Within r²SCAN, K2CrMnAs2 [Pccm, orthorhombic] is found to have a mean atomic volume of 24.8 A^3/atom.
SrSiF6 [P4/mnc, tetragonal] was studied in GGA-PBE, where its mass per unit volume equals 2.73 g/cm3, its energy relative to competing phases equals -53 meV atom⁻¹ and its energy of cohesion equals 5.14 eV/atom.
CsMn4As3 [P4/mmm] was studied in r²SCAN+rVV10, where its calculated direct gap Eg^dir equals 0.61 eV.
When SnSe (Pnma) is measured, the formation enthalpy is -21.7 kcal/mol (298 K, hot-zone calorimetry). Within vdW-DF-cx, α-SnSe [Pnma, orthorhombic] is found to have an E_form of -0.45 eV/atom.
Within r²SCAN, CoNi8In5 [Amm2, orthorhombic] is found to have a mean atomic volume of 14.6 A^3/atom.
In experiments on PtS2 (P-3m1), the density is 7.66 g/cm³ (298 K) and the cohesive energy is 4.25 eV per atom (heats of formation). Within r²SCAN+rVV10, PtS2 [Pbca] is found to have a mass per unit volume of 7.19 g/cm3 and an energy of cohesion of 4.46 eV/atom.
Within r²SCAN, FeCo2Ir5 [C2/m] is found to have a mass per unit volume of 17.67 g/cm3, an energy of cohesion of 6.24 eV/atom and a DOS at the Fermi level of 0.892 per eV per atom.
Na2MnOsO6 [P2_1/c, monoclinic] was studied in r²SCAN, where its maximum local magnetic moment equals 2.37 Bohr magnetons, its μ0M equals 0.17 T, its abs((N_↑ − N_↓)/(N_↑ + N_↓)) at EF equals 52 % and its energy of the lowest non-ferromagnetic order relative to the ferromagnetic state equals 39 meV per magnetic atom.
Within r²SCAN+U, FrFeSn2O6 [P2/m] is found to have a maximum local magnetic moment of 4.00 Bohr magnetons, a μ0M of 0.00 T and an energy of the lowest non-ferromagnetic order relative to the ferromagnetic state of -6 meV per magnetic atom.
Experiment gives LuAgMo2O8 (scheelite-type, I41/a) a band gap of 3.08 eV. LuAgMo2O8 [I-4, tetragonal] was studied in r²SCANh, where its calculated electronic band gap equals 3.06 eV.
Within HSEsol, KCdAs [P63/mmc] is found to have a net magnetic moment μ of 0.00 μ_B/atom.
NbVMoO8 [Cm, monoclinic] was studied in r²SCAN, where its E_form equals -2.43 eV/atom.
Within r²SCAN+rVV10, CsMn2Zn2As3 [P4mm, tetragonal] is found to have a mean atomic volume of 22.9 A^3/atom.
Within r²SCAN, NaRhH6 [Amm2] is found to have a mean atomic volume of 9.5 A^3/atom.
Within r²SCAN, TlTaO3 [R3m, rhombohedral] is found to have a mass per unit volume of 10.70 g/cm3, an energy relative to competing phases of 92 meV atom⁻¹ and an energy of cohesion of 6.10 eV/atom.
Within r²SCAN, CsKHg2F6 [P4/mmm, tetragonal] is found to have a compression modulus of 59 GPa.
VWN2 [Pbcm] was studied in r²SCAN, where its compression modulus equals 291 GPa.
Measurements on TiOF (rutile, P42/mnm) find a density of 4.22 g/cm³ (X-ray density, X-ray cell). Within r²SCAN, TiOF [P4/mmm, tetragonal] is found to have a mass per unit volume of 4.29 g/cm3, an energy relative to competing phases of 0 meV atom⁻¹, an energy of cohesion of 6.18 eV/atom and a DOS at the Fermi level of 0.39 per eV per atom.
Within GGA-PBE, double perovskite LiBa2IO6 is found to have a mean atomic volume of 14.2 A^3/atom.
BC2N [Pm] (orbitals: B C N) was studied in r²SCAN+rVV10, where its energy per unit area required to peel a layer from the bulk equals 23.6 meV/Å², its monolayer VBM B(s) fraction equals 0.0 %, its B p-projected share of the highest occupied states of the isolated monolayer equals 21 %, its monolayer VBM C(s) fraction equals 0.0 %, its C p-projected share of the highest occupied states of the isolated monolayer equals 78 % and its monolayer VBM N(s) fraction equals 0.0 %.
Within r²SCAN, Li2PrMg3Bi4 [P-3m1, trigonal] is found to have a mean atomic volume of 28.2 A^3/atom.
EuH2S2 [R-3m, rhombohedral] was studied in r²SCAN+rVV10, where its net magnetic moment μ equals 1.40 μ_B/atom.
Within r²SCAN, Er2SnSb2 [P4/nmm] is found to have a mass per unit volume of 8.34 g/cm3, an energy relative to competing phases of 127 meV atom⁻¹ and a DOS at the Fermi level of 0.31 per eV per atom.
Within r²SCAN, Ca2Au2Ge [C2/c, monoclinic] is found to have a shear modulus μ of 21 GPa and a Young's modulus of 57 GPa.